ωB97X-D3(BJ) run on gaseous Ru(CO)2(N2)⁺, doublet, cation of: dicarbonyl(dinitrogen)ruthenium finished: Hirshfeld spin population on the dinitrogen ligand = 0.01